r2SCAN run on BaSrGe3 (space group Cmmm, orthorhombic) finished: resistivity times mean free path along worst axis = 293 ×10⁻¹⁶ Ω m²
r2SCAN run on W2Cr3Mn (space group R-3m, rhombohedral) finished: resistivity times mean free path along worst axis = 18.0 ×10⁻¹⁶ Ω m²
r2SCAN run on Ni2Sb (space group P4/nmm, tetragonal) finished: resistivity times mean free path along worst axis = 11.1 ×10⁻¹⁶ Ω m²
r2SCAN+rVV10 run on HgTaS2 (space group R-3m, rhombohedral) finished: resistivity times mean free path along worst axis = 52.1 ×10⁻¹⁶ Ω m²
r2SCAN run on Ag4HfF10 (space group I4/m, tetragonal) finished: resistivity times mean free path along worst axis = 272 ×10⁻¹⁶ Ω m², spin polarisation of current = -100 %
r2SCAN run on Hf6SiBi2 (space group P-62m, hexagonal) finished: resistivity times mean free path along worst axis = 35.1 ×10⁻¹⁶ Ω m²
r2SCAN run on Zr2SiSb3 (space group P-4m2) finished: resistivity times mean free path along worst axis = 93.1 ×10⁻¹⁶ Ω m²
r2SCAN run on Ni6GeAs (space group P4/mmm, tetragonal) finished: resistivity times mean free path along worst axis = 20.4 ×10⁻¹⁶ Ω m²
r2SCAN run on ScRu2Ga (space group P4/mmm, tetragonal) finished: resistivity times mean free path along worst axis = 8.23 ×10⁻¹⁶ Ω m², spin polarisation of current = 1 %
r2SCAN run on FeCo15Ni4 (space group P4/mmm, tetragonal) finished: resistivity times mean free path along worst axis = 9.51 ×10⁻¹⁶ Ω m², spin polarisation of current = 69 %
r2SCAN run on Ag6Al5 (space group P-1, triclinic) finished: resistivity times mean free path along worst axis = 17.8 ×10⁻¹⁶ Ω m²
r2SCAN+U run on BiCoRhO6 (space group P312) finished: resistivity times mean free path along worst axis = 53.6 ×10⁻¹⁶ Ω m², spin polarisation of current = 19 %